ZnTi4N3 (P63/mmc) / DFT (r2SCAN) / lowest principal value of ρ_e-ph at 300 K from the r2SCAN functional: 60.40 micro-ohm cm